Simulation summary

Compound, Symmetry, Functional, Formation energy per atom [eV/atom], measured
Ba2SnGeO6, P4/mmm, optB86b-vdW, -2.43, -
NbO, P4/nmm, DFT (r2SCAN), -1.94, NbO (Pm-3m): formation enthalpy = -406.12 kJ/mol (298 K)
rhombohedral Pb1 Sb3, R-3m, PET-MAD-S 1.6 (machine-learned potential), -0.01, -
tetragonal Br5 Cl1 Rb2 Zr1, I4mm, PET-OMAD-S (machine-learned potential), -1.80, -